Simulation summary

With r2SCAN, we obtain for an H atom (of a hydroxyl; nearest O at 0.978 and 1.86 Å; its O has Zn at 2.03 Å (which has 4 O), In at 2.21 Å (6 O), In at 2.62 Å (6 O)) at an O vacancy holding two H (charge +2; as one H on metal and a hydroxyl; the missing O was bonded to 1 In, 1 Ga and 2 Zn; nearest metals Ga at 1.8 Å, Zn at 2.1 Å, In at 2.3 Å, Zn at 2.5 Å and Zn at 3.3 Å) in a-InGaZnO4 obtained at a quenching rate of 270 K ps⁻¹ (remark: such values missed their lab check, which had only other elements; a learned potential made the glass) a ²H quadrupole coupling constant C_Q of 0.256 MHz and an asymmetry ηQ of the quadrupole coupling tensor of 0.06.